KRb3Li4Te4 in I4mm, -1.5% biaxial strain in the (001) plane | N12 (remark: doubtful) | harmonic mean of the directional hole effective masses 0.787 m_e
Nb2Mo5 in R-3m | AM05 | volume per atom 15.8 Å^3/atom